tetragonal Al1 Ga1 N3 Sc1 (I4mm, #107), Zn(Ga), 1 out of 5 / PET-MAD-S 1.6 (machine-learned potential) / energy of substitution: 1.20 eV
Ta2NbVO10 (Pm) / PBE / average electron effective mass: 1.70 m0
manganese aluminum germanide, (100) film, approx. thickness 8 Å, Fe instead of the outermost Mn / optB86b-vdW / work function: 4.67 eV
rhombohedral Al1 As1 In1 Sb1 (112̄0) (R3m, #160), 8.6 Å thick layer / LDA / IP: 5.13 eV